Simulation summary

monoclinic Sr2Pb2S2TeSe [Pm] was studied in OFR2 (remark: doubtful: it includes the strain energy of another functional's geometry), where its ΔH_mix relative to SrPbSSe (R3m) and SrPbSTe (R3m) equals 12.07 meV atom⁻¹.